Computed values

r2SCAN gives vacancy-mediated migration of Ga in RuAl (Pm-3m) (replacing aluminum, with an aluminum-site vacancy as its partner) (remark: not checked against measurements; a structure wasn't relaxed in its final electronic state; the vacancy wasn't relaxed in its final electronic state; in the lowest pair an atom of Ru has filled the Al vacancy and left its own site empty) a vacancy–solute binding energy, positive for attraction of 0.15 eV.
RPBE on r²SCAN geometries gives vacancy-mediated migration of Ti in HfC (Fm-3m) (replacing hafnium, with a hafnium-site vacancy as its partner) (remark: not checked against measurements) a vacancy–solute binding energy, positive for attraction of 0.59 eV.